Calculated properties

formula, method, result
cubic LaP(100)/SiO2(001) (I-42d) interface, r2SCAN+rVV10, minimum interfacial distance 2.14 angstrom
TiNi3 on Ge(110), r²SCAN, γ_int 0.90 J/m2